Nb2Mo [P-3m1] was studied in DFT-PBEsol (remark: without LO-TO splitting), where its top zone-centre optical mode equals 209 cm-1.

Within DFT-PBEsol, cubic ReO3 [Pm-3m] ((001) in-plane biaxial strain of -2.4%) is found to have a c-axis resistivity scaling figure of merit (ρ0λ) of 12.86 10⁻¹⁶ Ω m², an E(ε) − E(0) of 36.52 meV per atom and a direction-averaged in-plane stress σip (positive for tension) of -19.83 GPa.